First-principles data

Task: estimate the PBE result for B2 CoAl in #221.
Answer: volume 11.6 Å³ per atom